r2SCAN+U predicts that ZnCrO(AsO4) [Pnma] has an average Bader volume of Zn of 11.1 Å^3, an average Bader volume of Cr of 7.9 Å^3, an average Bader volume of As of 7.5 Å^3 and an average Bader volume of O of 13.8 Å^3.
DFT-r2SCAN predicts that Ti6PtBi [Pm-3] has an average Bader volume of Ti of 13.2 Å^3, an average Bader volume of Pt of 29.0 Å^3 and an average Bader volume of Bi of 28.2 Å^3.
DFT-r2SCAN predicts that ZrCuGaAl [Pmmm] has an average Bader volume of Zr of 14.7 Å^3, an average Bader volume of Cu of 16.5 Å^3, an average Bader volume of Ga of 18.8 Å^3 and an average Bader volume of Al of 14.3 Å^3.
DFT-r2SCAN predicts that Ti2NiGe2 [C2/m] has an average Bader volume of Ti of 11.0 Å^3, an average Bader volume of Ni of 14.1 Å^3 and an average Bader volume of Ge of 18.8 Å^3.
r2SCAN+rVV10 predicts that BiSn4Te2Se [P2/m] has an average Bader volume of Bi of 34.1 Å^3, an average Bader volume of Sn of 25.6 Å^3, an average Bader volume of Te of 36.4 Å^3 and an average Bader volume of Se of 30.8 Å^3.
DFT-r2SCAN predicts that Y4IrCu3 [Pmm2] has an average Bader volume of Y of 17.0 Å^3, an average Bader volume of Ir of 30.6 Å^3 and an average Bader volume of Cu of 24.5 Å^3.
r2SCAN+rVV10 predicts that Ba2PdS3 [Immm] has an average Bader volume of Ba of 26.4 Å^3, an average Bader volume of Pd of 22.0 Å^3 and an average Bader volume of S of 28.6 Å^3.
r2SCAN+U gives Pu7SeBr12 [R-3] an average Bader volume of Pu of 24.4 Å^3, an average Bader volume of Se of 31.4 Å^3 and an average Bader volume of Br of 40.5 Å^3.